DFT results

With r2SCAN+rVV10, we obtain for AlTiS3 (C2/m, monoclinic) a calculated density of 3.14 g/cm3, an E_compound − E_competing phases of 21 meV/atom, an E_coh of 5.02 eV/atom and a DOS(E_F) of 0.07 per eV per atom.
With r2SCAN+rVV10, we obtain for Sc2SbS5 (P-1, triclinic) a calculated density of 3.36 g/cm3, an E_compound − E_competing phases of 53 meV/atom and an E_coh of 4.76 eV/atom.
Calculations on Mg4In2O6(O2) (P-1, triclinic) with r²SCAN yield a calculated density of 4.98 g/cm3, an E_compound − E_competing phases of 104 meV/atom and an E_coh of 4.71 eV/atom.
With r²SCAN, we obtain for ErCrCoSi2 (P4/nmm, tetragonal) a calculated density of 7.26 g/cm3, an E_compound − E_competing phases of 10 meV/atom and a DOS(E_F) of 0.31 per eV per atom.
Calculations on Ca3Y2Sb4 (P21/c, monoclinic) with r²SCAN yield a calculated density of 4.82 g/cm3, an E_compound − E_competing phases of 25 meV/atom and an E_coh of 4.03 eV/atom.
Calculations on TiNbC2 (R-3m, rhombohedral) with r²SCAN yield a calculated density of 6.39 g/cm3, an E_compound − E_competing phases of 7 meV/atom, an E_coh of 7.43 eV/atom and a DOS(E_F) of 0.30 per eV per atom.
Calculations on BaMg3Cd2Bi4 (P-3m1, trigonal) with r2SCAN+rVV10 yield a calculated density of 6.82 g/cm3, an E_compound − E_competing phases of 40 meV/atom, an E_coh of 2.46 eV/atom and a DOS(E_F) of 0.09 per eV per atom.
With r²SCAN, we obtain for ZrNbWN5 (P4/mmm, tetragonal) a calculated density of 6.61 g/cm3, an E_coh of 6.46 eV/atom and a DOS(E_F) of 0.06 per eV per atom.
Calculations on FeCo2Rh3 (Cmmm, orthorhombic) with r²SCAN yield a calculated density of 10.18 g/cm3, an E_compound − E_competing phases of 19 meV/atom, an E_coh of 5.15 eV/atom and a DOS(E_F) of 0.67 per eV per atom.
With r²SCAN, we obtain for La2Rh3Bi2 (I213) a calculated density of 9.65 g/cm3, an E_compound − E_competing phases of -28 meV/atom, an E_coh of 4.89 eV/atom and a DOS(E_F) of 0.43 per eV per atom.
Calculations on Ca3RuCu2 (I41/amd) with r²SCAN yield a calculated density of 4.06 g/cm3, an E_compound − E_competing phases of 38 meV/atom, an E_coh of 3.43 eV/atom and a DOS(E_F) of 0.48 per eV per atom.
With r²SCAN, we obtain for Al2MoO6 (P-31m, trigonal) a calculated density of 4.89 g/cm3, an E_compound − E_competing phases of 83 meV/atom and an E_coh of 6.01 eV/atom.